DFT results

Br-covered Al(110) at a coverage of 8.9 Br atoms/nm², starting from the clean surface (periodic surface cell, 0.90 nm² in area) was studied in r²SCAN+rVV10 (remark: a rebuilt layer, which a real surface needn't reach; this method missed its lab check on level shifts), where its work function equals 5.54 eV and its change in work function from the unmodified surface equals 1.36 eV.

An unsupported 0.22-nm-thick nanosheet with (111) faces, made of Rh [Fm3̄m] (thickness of 1 atomic plane) was studied in PBEsol on rescaled r²SCAN geometries (remark: this method missed its lab check on elements' work functions), where its work function equals 5.75 eV.

An unsupported 1.81-nm-thick nanosheet with (110) faces, made of MoSi₂ [I4/mmm] (thickness: 8 atomic layers, adsorbate: H (ordered, top side only), coverage: 5.6 atoms/nm²) was studied in PBEsol on rescaled r²SCAN geometries (remark: this method missed its lab check on elements' work functions), where its work function (mean of the top and bottom faces) equals 4.87 eV.

Within PBEsol on rescaled r²SCAN geometries, a free-standing 0.86 nm diameter [110] nanowire of NiAl [Pm-3m] (20 atoms per repeat, as Al10Ni10) (remark: this method missed its lab check on elements' work functions) is found to have a work function of 4.39 eV.

Within rev-vdW-DF2, an N,N'-dimethylacetamidinate (Me-amd) adlayer on Al/Rh-terminated RhAl(110) (1.01 nm² cell, Me-amd: N,N'-dimethylacetamidinate) (remark: a forced packing, past saturation) is found to have a work function (4.9 per nm²) of 2.95 eV and a mean Bader charge per adsorbate (4.9 per nm²) of -0.78 e.

surface-bound OH on the mixed Al/Ir-terminated (110) plane of IrAl (slab area 1.02 × 10⁻¹⁴ cm² per cell) was studied in rev-vdW-DF2 (remark: lies above a mixture of thinner and denser layers in rev-vdW-DF2), where its work function (5.9 per nm²) equals 4.37 eV, its mean Bader charge per adsorbate (5.9 per nm²) equals -0.72 e, its work function (7.8 per nm²) equals 4.30 eV and its mean Bader charge per adsorbate (7.8 per nm²) equals -0.72 e.

Ir grown pseudomorphically on Au(110) (3-layer film) was studied in r²SCAN+rVV10 (remark: two layers have merged into one denser, buckled layer), where its work function equals 5.44 eV, its shortest distance from the first layer to substrate Au equals 2.78 Å, its Bader charge per atom of the first layer equals 0.06 e, its magnitude of the top layer's Hirshfeld spin moment per atom equals 0.00 μB and its top layer's d-band centre relative to the Fermi level equals -2.49 eV.

An unsupported 0.68-nm-thick nanosheet with (100) faces, made of Mo₃Al [Pm3̄n] (5-layer slab, Al/Mo-terminated on both sides) was studied in PBEsol on rescaled r²SCAN geometries (remark: this method missed its lab check on elements' work functions), where its work function equals 4.69 eV.